Computed values

Task: estimate the MS2 result for the (11$\bar{2}$0) surface plane of AsGa$_3$P$_2$ (P3m1) (3.9-Å-thick slab).
Answer: electron affinity 3.71 eV

Q: What does DFT (r2SCAN) give for HfO$_{16}$Ti$_6$Zr (Pmmm)?
A: The average volume per atom is 11.0 A^3/atom.

Q: What does DFT-PBEsol give for LiNaNbO$_6$Ta (R3)?
A: The average volume per atom is 11.3 A^3/atom.

Task: estimate the DFT (LDA) result for a sheet of GeTiO3.
Answer: electron affinity 4.21 eV

Task: estimate the SevenNet-l3i5 (machine-learned potential) result for In$_3$O$_{14}$ScSi$_4$ (C2).
Answer: bulk modulus K 152 GPa

Task: estimate the HSE06@PBE result for the (010) surface of AlGaAs2 (Cm) (6.0 Å film).
Answer: ionisation energy 5.76 eV

Q: What does DFT-PBE give for the (110) surface plane of B2 AlCo (16.2-Å-thick slab)?
A: The average nearest-neighbour interatomic distance is 2.442 Å, the film thickness t from the outermost nuclear positions is 14.32 Å and the minimum interatomic distance is 2.396 Å.

Q: What does r²SCAN+rVV10 give for an atomically thin sheet of MoNbS$_4$ (C2/m) (2-layer stack)?
A: The density of states within about 0.2 eV of the Fermi energy is 0.471 states/eV per atom.